First-principles data

Crystal	Symmetry	System	Functional	Remark	Result	observed
Cd₂HgZn₂Te₅	I-4m2	-	evGW0@r2SCAN	-	calculated electronic band gap 1.59 eV	-
AlB₂N₂Sb	P3m1	constrained to the AlB₂N₂As lattice	OFR2	-	R(589 nm) 16.89 %; real part of the complex refractive index at 589 nm 1.695; extinction coefficient k at 589 nm 0.946; real part of the complex refractive index at 193 nm 2.859; extinction coefficient k at 193 nm 1.286	-
MnRe₂O₈	P-3m1	ε_biax = +1.5% in the (0001) plane	r2SCAN+rVV10	not the ground state	largest local spin magnetic moment μ_spin 4.304 μ_B; energy relative to the unstrained structure 1.079 meV/atom; average in-plane stress (tensile positive) 0.737 GPa	-
Mg₂SiO₄	P-3m1	-	HSE06	-	calculated electronic band gap 6.67 eV	Mg2SiO4 (forsterite, Pnma): optical gap = 7.5 eV (single crystal, onset of absorption, possibly excitonic, band gap may be higher, optical transmission)
RuPt3	Pm-3m	-	WC	-	electronic DOS in a window of about ±0.2 eV centered on the Fermi energy 1.504 states/eV per atom; Fermi velocity averaged over the Fermi surface 3.364 10⁵ m/s; G_VRH 118.6 GPa; Young's modulus (Voigt–Reuss–Hill average) 315.1 GPa; C11 414.7 GPa; C12 251.2 GPa	-
C8H9NSe	P-1	at 1.5 GPa	HSE06+D3(BJ)	-	volume per atom 9.3 Å^3/atom	-
SnB2VO6	R-3	-0.8% uniaxial strain along [0001]	PBEsol	-	net magnetic moment μ 0.10 μB per atom	-
ordered In₀.₈Ga₀.₂As	R-3m	-	PBEsol	doubtful	electronic DOS in a window of about ±0.2 eV centered on the Fermi energy 0.528 states/eV per atom	-